DFT results

Task: estimate the HSE06 result for SrMnIrP2 (I-4m2).
Answer: volume 17.6 Å³/atom

Q: What does r2SCAN give for tetragonal Ir4Mg3Zr (P4/mmm) (same cell size and shape as Mg3TaIr4)?
A: The mean distance to the nearest neighbour is 2.679 Å and the mean distance from the Zr site to its 8 nearest neighbours is 2.713 Å.

Task: estimate the B1WC result for tetragonal ordered Mg0.75Zn0.25O (P4/mmm) (uniaxially strained by -1.5% along [100]).
Answer: computed smallest direct gap 5.109 eV

Task: estimate the PET-OMat-S (machine-learned potential) result for K2Tl3InBr6 (C2).
Answer: transverse speed of sound in a polycrystal 1.195 km/s and elastic Debye temperature 118.0 K

Task: estimate the r2SCAN result for MgNi2Al (P4/mmm).
Answer: energy of formation -0.42 eV/atom

Q: What does PBEsol give for tetragonal B2NP (P-4m2)?
A: The shear modulus (Hill average) is 215.0 GPa, the Young's modulus (Hill average) is 492.7 GPa, the elastic constant C11 is 516.2 GPa, the elastic constant C12 is 39.71 GPa and the elastic constant C13 is 118.7 GPa.

Q: What does HSE06 give for AlBN2 (Cm) (at 3 GPa)?
A: The computed band gap is 4.25 eV.

Task: estimate the r2SCAN+SOC result for LaRu2Cu2C (P4/mmm).
Answer: energy of formation -0.12 eV/atom

Q: What does PBEsol give for cubic AgInZn (F-43m)?
A: The elastic constant C44 is 12.41 GPa, the Drude plasma energy (mean over directions) is 8.464 eV, the resistivity times mean free path, ρλ (mean over directions) is 8.930 10⁻¹⁶ Ω m², the Poisson's ratio (Hill average) is 0.436, the longitudinal speed of sound in a polycrystal is 3.247 km/s and the transverse speed of sound in a polycrystal is 1.091 km/s.

Q: What does r2SCAN+rVV10 give for trigonal H6In2Zr (P-3m1)?
A: The density is 5.778 g/cm³, the mean distance to the nearest neighbour is 2.057 Å, the lattice constant a is 5.643 Å, the lattice constant c is 3.407 Å and the mean distance from the H site to its first shell of neighbours is 2.053 Å.

Task: estimate the r2SCAN result for layered hexagonal MgMoN2 (uniaxially strained by +2% along [0001]).
Answer: energy relative to the unstrained cell 6.277 meV/atom and uniaxial stress, positive in tension 10.33 GPa

Q: What does r2SCANh give for trigonal Sc2Se3 (P-3m1) (same cell size and shape as Sc2S3)?
A: The computed smallest direct gap is 2.530 eV.
Experimentally, unstrained Sc2Se3 (Fddd) has a band gap of 2.13 eV.